First-principles data

With r²SCAN, we obtain for Ba3Si6O12N2 (#147) (at 300 K) a lattice thermal conductivity κL of an individual 100 nm crystallite along the a axis of 2.9 W/(m·K), an intragranular κ_lat along the b axis (grain size 100 nm) of 2.9 W/(m·K) and a lattice contribution to the thermal conductivity along c within one grain of size 100 nm of 1.4 W/(m·K).
Calculations on Sr2OI2 (#72) (at 300 K) with r2SCAN+rVV10 yield a lattice thermal conductivity κL of an individual 100 nm crystallite along the a axis of 0.51 W/(m·K), an intragranular κ_lat along the b axis (grain size 100 nm) of 0.62 W/(m·K) and a lattice contribution to the thermal conductivity along c within one grain of size 100 nm of 1.5 W/(m·K).
Calculations on CsZn4P3 (P4/mmm) (at 300 K) with r²SCAN yield a lattice thermal conductivity κL of an individual 100 nm crystallite along the a axis of 2.1 W/(m·K), an intragranular κ_lat along the b axis (grain size 100 nm) of 2.1 W/(m·K) and a lattice contribution to the thermal conductivity along c within one grain of size 100 nm of 0.70 W/(m·K).
With r²SCAN, we obtain for Zn2BaSi2O7 (#63) (at 600 K) a lattice thermal conductivity κL of an individual 100 nm crystallite along the a axis of 1.7 W/(m·K), an intragranular κ_lat along the b axis (grain size 100 nm) of 1.0 W/(m·K) and a lattice contribution to the thermal conductivity along c within one grain of size 100 nm of 1.4 W/(m·K).
With r2SCAN+U, we obtain for MnCrSb2O8 (Cmmm) (at 300 K) a lattice thermal conductivity κL of an individual 100 nm crystallite along the a axis of 14 W/(m·K), an intragranular κ_lat along the b axis (grain size 100 nm) of 9.6 W/(m·K) and a lattice contribution to the thermal conductivity along c within one grain of size 100 nm of 24 W/(m·K).
With r²SCAN, we obtain for Ga5P3Se2S (#25) (at 600 K) a lattice thermal conductivity κL of an individual 100 nm crystallite along the a axis of 6.7 W/(m·K), an intragranular κ_lat along the b axis (grain size 100 nm) of 2.9 W/(m·K) and a lattice contribution to the thermal conductivity along c within one grain of size 100 nm of 3.5 W/(m·K).
With r2SCAN+rVV10, we obtain for TiP2Se6 (R3) (at 600 K) a lattice thermal conductivity κL of an individual 100 nm crystallite along the a axis of 1.9 W/(m·K), an intragranular κ_lat along the b axis (grain size 100 nm) of 1.9 W/(m·K) and a lattice contribution to the thermal conductivity along c within one grain of size 100 nm of 0.40 W/(m·K).
With r²SCAN, we obtain for NbTaMgO6 (#18) (at 300 K) a lattice thermal conductivity κL of an individual 100 nm crystallite along the a axis of 4.9 W/(m·K), an intragranular κ_lat along the b axis (grain size 100 nm) of 2.9 W/(m·K) and a lattice contribution to the thermal conductivity along c within one grain of size 100 nm of 3.4 W/(m·K).
Calculations on monoclinic SiAs (C2/m) (at 300 K) with r2SCAN+rVV10 yield a lattice thermal conductivity κL of an individual 100 nm crystallite along the a axis of 2.6 W/(m·K), an intragranular κ_lat along the b axis (grain size 100 nm) of 23 W/(m·K) and a lattice contribution to the thermal conductivity along c within one grain of size 100 nm of 3.9 W/(m·K).
Calculations on Ba4CaF10 (I4/m) (at 300 K) with r²SCAN yield a lattice thermal conductivity κL of an individual 100 nm crystallite along the a axis of 1.6 W/(m·K), an intragranular κ_lat along the b axis (grain size 100 nm) of 1.6 W/(m·K) and a lattice contribution to the thermal conductivity along c within one grain of size 100 nm of 1.7 W/(m·K).
Calculations on AgMgIrF6 (P-31c) (at 600 K) with r²SCAN yield a lattice thermal conductivity κL of an individual 100 nm crystallite along the a axis of 1.3 W/(m·K), an intragranular κ_lat along the b axis (grain size 100 nm) of 1.3 W/(m·K) and a lattice contribution to the thermal conductivity along c within one grain of size 100 nm of 0.53 W/(m·K).
Calculations on BeMgSe2 (#122) (at 600 K) with r²SCAN yield a lattice thermal conductivity κL of an individual 100 nm crystallite along the a axis of 5.5 W/(m·K), an intragranular κ_lat along the b axis (grain size 100 nm) of 5.5 W/(m·K) and a lattice contribution to the thermal conductivity along c within one grain of size 100 nm of 4.9 W/(m·K).
With r2SCAN+U, we obtain for Ni2SrF6 (#162) (at 300 K) a lattice thermal conductivity κL of an individual 100 nm crystallite along the a axis of 3.5 W/(m·K), an intragranular κ_lat along the b axis (grain size 100 nm) of 3.5 W/(m·K) and a lattice contribution to the thermal conductivity along c within one grain of size 100 nm of 2.8 W/(m·K).
With r2SCAN+U, we obtain for Sr6Co5O15 (C2) (at 600 K) a lattice thermal conductivity κL of an individual 100 nm crystallite along the a axis of 2.4 W/(m·K), an intragranular κ_lat along the b axis (grain size 100 nm) of 1.1 W/(m·K) and a lattice contribution to the thermal conductivity along c within one grain of size 100 nm of 1.8 W/(m·K).
With r2SCAN+U, we obtain for CsCrC2O6 (#148) (at 600 K) a lattice thermal conductivity κL of an individual 100 nm crystallite along the a axis of 2.0 W/(m·K), an intragranular κ_lat along the b axis (grain size 100 nm) of 2.0 W/(m·K) and a lattice contribution to the thermal conductivity along c within one grain of size 100 nm of 0.63 W/(m·K).
With r2SCAN+rVV10, we obtain for GaCdSbS (#160) (at 600 K) a lattice thermal conductivity κL of an individual 100 nm crystallite along the a axis of 3.1 W/(m·K), an intragranular κ_lat along the b axis (grain size 100 nm) of 3.1 W/(m·K) and a lattice contribution to the thermal conductivity along c within one grain of size 100 nm of 2.3 W/(m·K).
Calculations on AgSi2BO6 (#15) (at 300 K) with r²SCAN yield a lattice thermal conductivity κL of an individual 100 nm crystallite along the a axis of 3.6 W/(m·K), an intragranular κ_lat along the b axis (grain size 100 nm) of 2.2 W/(m·K) and a lattice contribution to the thermal conductivity along c within one grain of size 100 nm of 5.7 W/(m·K).
With r²SCAN, we obtain for distrontium rhodate (#142) (at 600 K) a lattice thermal conductivity κL of an individual 100 nm crystallite along the a axis of 1.6 W/(m·K), an intragranular κ_lat along the b axis (grain size 100 nm) of 1.6 W/(m·K) and a lattice contribution to the thermal conductivity along c within one grain of size 100 nm of 1.4 W/(m·K).
With r²SCAN, we obtain for RuMgK2H6 (#164) (at 300 K) a lattice thermal conductivity κL of an individual 100 nm crystallite along the a axis of 2.4 W/(m·K), an intragranular κ_lat along the b axis (grain size 100 nm) of 2.4 W/(m·K) and a lattice contribution to the thermal conductivity along c within one grain of size 100 nm of 9.8 W/(m·K).
Calculations on TiO7I2 (#36) (at 300 K) with r2SCAN+rVV10 yield a lattice thermal conductivity κL of an individual 100 nm crystallite along the a axis of 1.9 W/(m·K), an intragranular κ_lat along the b axis (grain size 100 nm) of 2.8 W/(m·K) and a lattice contribution to the thermal conductivity along c within one grain of size 100 nm of 2.9 W/(m·K).
With r²SCAN, we obtain for vanadium antimonate (#14) (at 600 K) a lattice thermal conductivity κL of an individual 100 nm crystallite along the a axis of 7.8 W/(m·K), an intragranular κ_lat along the b axis (grain size 100 nm) of 7.7 W/(m·K) and a lattice contribution to the thermal conductivity along c within one grain of size 100 nm of 9.6 W/(m·K).
With r2SCAN+U, we obtain for CaFeO2 (P-421m) (at 600 K) a lattice thermal conductivity κL of an individual 100 nm crystallite along the a axis of 4.1 W/(m·K), an intragranular κ_lat along the b axis (grain size 100 nm) of 4.1 W/(m·K) and a lattice contribution to the thermal conductivity along c within one grain of size 100 nm of 2.5 W/(m·K).
With r²SCAN, we obtain for FeTh2Se5 (C2/c) (at 600 K) a lattice thermal conductivity κL of an individual 100 nm crystallite along the a axis of 0.68 W/(m·K), an intragranular κ_lat along the b axis (grain size 100 nm) of 0.55 W/(m·K) and a lattice contribution to the thermal conductivity along c within one grain of size 100 nm of 0.76 W/(m·K).
With r²SCAN, we obtain for SnCuBiS4 (#74) (at 300 K) a lattice thermal conductivity κL of an individual 100 nm crystallite along the a axis of 1.1 W/(m·K), an intragranular κ_lat along the b axis (grain size 100 nm) of 1.1 W/(m·K) and a lattice contribution to the thermal conductivity along c within one grain of size 100 nm of 1.1 W/(m·K).